Simulation summary

an O vacancy near the interface of orthorhombic Hf0.5Zr0.5O2(100) on amorphous SiO2, 0.6 Å into the amorphous SiO2 from interface 1, at a site bonded to 1 Hf + 1 Si by r2SCAN meta-GGA (remark: one site in one model; one charge is only metastable; includes a wider rearrangement of the stack; not converged with the cell's size; the same calculation in HSE06 missed its lab check) -> defect charge transition energy (+2/+1) above the valence band edge of orthorhombic Hf0.5Zr0.5O2 4.62 eV
V_O near the orthorhombic Hf0.5Zr0.5O2(100)/amorphous Al2O3 interface, site in the amorphous Al2O3 film, 0.0 Å off interface 1, bonds to 2 aluminum, 1 hafnium and 1 zirconium by TASK (remark: one site in one model; a lower structure may be missing; the same calculation in HSE06 missed its lab check) -> defect charge transition energy (+2/+1) above the valence band edge of orthorhombic Hf0.5Zr0.5O2 3.91 eV